rhombohedral ScHf (R3̄m, No. 166) by r2SCAN meta-GGA -> plasma energy 3.00 eV, v_F,rms 2.84 ×10⁵ m/s, ρ·λ 16.4 ×10⁻¹⁶ Ω m², smallest principal plasma frequency 1.09 eV, largest intraband plasma frequency 3.59 eV, best-axis ρλ 11.6 ×10⁻¹⁶ Ω m²
EuYbPd2Pb4 (Amm2) by r2SCAN meta-GGA -> plasma energy 3.71 eV, v_F,rms 5.10 ×10⁵ m/s, ρ·λ 19.3 ×10⁻¹⁶ Ω m², smallest principal plasma frequency 3.37 eV, largest intraband plasma frequency 3.95 eV, best-axis ρλ 17.6 ×10⁻¹⁶ Ω m²
BaLaB12 (P4/mmm) by r2SCAN meta-GGA -> plasma energy 4.10 eV, v_F,rms 9.22 ×10⁵ m/s, ρ·λ 27.3 ×10⁻¹⁶ Ω m², smallest principal plasma frequency 3.61 eV, largest intraband plasma frequency 4.33 eV, best-axis ρλ 24.7 ×10⁻¹⁶ Ω m²
monoclinic Y₃Pd₄Zn₇ (C2/m, No. 12) by r2SCAN meta-GGA -> plasma energy 4.02 eV, v_F,rms 5.02 ×10⁵ m/s, ρ·λ 16.3 ×10⁻¹⁶ Ω m², smallest principal plasma frequency 3.38 eV, largest intraband plasma frequency 5.04 eV, best-axis ρλ 10.8 ×10⁻¹⁶ Ω m²
tetragonal Ni₂ZnGa₂ (P4/mbm, No. 127) by r2SCAN meta-GGA -> plasma energy 4.96 eV, v_F,rms 7.55 ×10⁵ m/s, ρ·λ 15.8 ×10⁻¹⁶ Ω m², smallest principal plasma frequency 4.79 eV, largest intraband plasma frequency 5.27 eV, best-axis ρλ 13.1 ×10⁻¹⁶ Ω m²
rhombohedral AuSnS₂ (R3̄m, No. 166) by r2SCAN+rVV10 -> plasma energy 3.39 eV, v_F,rms 5.13 ×10⁵ m/s, ρ·λ 22.5 ×10⁻¹⁶ Ω m², smallest principal plasma frequency 2.81 eV, largest intraband plasma frequency 4.33 eV, best-axis ρλ 13.9 ×10⁻¹⁶ Ω m²
tetragonal CaMoNiP₂ (I4̄m2, No. 119) by r2SCAN meta-GGA -> plasma energy 3.32 eV, v_F,rms 4.16 ×10⁵ m/s, ρ·λ 18.8 ×10⁻¹⁶ Ω m², smallest principal plasma frequency 2.99 eV, largest intraband plasma frequency 3.48 eV, best-axis ρλ 17.6 ×10⁻¹⁶ Ω m²
rhombohedral CoPt₃ (R3̄m, No. 166) by r2SCAN meta-GGA -> plasma energy 7.10 eV, v_F,rms 5.58 ×10⁵ m/s, ρ·λ 6.32 ×10⁻¹⁶ Ω m², smallest principal plasma frequency 4.55 eV, largest intraband plasma frequency 8.08 eV, best-axis ρλ 4.85 ×10⁻¹⁶ Ω m²
Mn3Rh4Sb (I4/mmm) by r2SCAN meta-GGA -> plasma energy 3.46 eV, v_F,rms 5.71 ×10⁵ m/s, ρ·λ 26.2 ×10⁻¹⁶ Ω m², smallest principal plasma frequency 3.30 eV, largest intraband plasma frequency 3.53 eV, best-axis ρλ 23.8 ×10⁻¹⁶ Ω m²
cubic Mg₃Al (Pm3̄m, No. 221) by r2SCAN meta-GGA -> plasma energy 7.70 eV, v_F,rms 11.1 ×10⁵ m/s, ρ·λ 9.52 ×10⁻¹⁶ Ω m²
orthorhombic BaPtZn (Pnma, No. 62) by r2SCAN meta-GGA -> plasma energy 3.31 eV, v_F,rms 5.86 ×10⁵ m/s, ρ·λ 27.7 ×10⁻¹⁶ Ω m², smallest principal plasma frequency 2.89 eV, largest intraband plasma frequency 3.78 eV, best-axis ρλ 22.8 ×10⁻¹⁶ Ω m²
tetragonal Ca₂Pd₃PtGe₄ (P4̄m2, No. 115) by r2SCAN meta-GGA -> plasma energy 5.16 eV, v_F,rms 6.67 ×10⁵ m/s, ρ·λ 12.7 ×10⁻¹⁶ Ω m², smallest principal plasma frequency 3.21 eV, largest intraband plasma frequency 5.90 eV, best-axis ρλ 9.43 ×10⁻¹⁶ Ω m²
tetragonal Ni₅AsSe₂ (I4/mmm, No. 139) by r2SCAN+rVV10 -> plasma energy 3.52 eV, v_F,rms 3.14 ×10⁵ m/s, ρ·λ 14.1 ×10⁻¹⁶ Ω m², smallest principal plasma frequency 1.48 eV, largest intraband plasma frequency 4.19 eV, best-axis ρλ 10.2 ×10⁻¹⁶ Ω m²
Ni13In9 (C2/m) by r2SCAN meta-GGA -> plasma energy 3.11 eV, v_F,rms 3.14 ×10⁵ m/s, ρ·λ 17.3 ×10⁻¹⁶ Ω m², smallest principal plasma frequency 2.51 eV, largest intraband plasma frequency 3.51 eV, best-axis ρλ 13.9 ×10⁻¹⁶ Ω m²
rhombohedral Sc₄Rh₂CuGa (R3̄m, No. 166) by r2SCAN meta-GGA -> plasma energy 4.34 eV, v_F,rms 5.00 ×10⁵ m/s, ρ·λ 13.8 ×10⁻¹⁶ Ω m², smallest principal plasma frequency 4.29 eV, largest intraband plasma frequency 4.37 eV, best-axis ρλ 13.6 ×10⁻¹⁶ Ω m²
hexagonal ZrAgSn (P6₃mc, No. 186) by r2SCAN meta-GGA -> plasma energy 2.95 eV, v_F,rms 4.62 ×10⁵ m/s, ρ·λ 27.7 ×10⁻¹⁶ Ω m², smallest principal plasma frequency 1.79 eV, largest intraband plasma frequency 4.44 eV, best-axis ρλ 12.7 ×10⁻¹⁶ Ω m²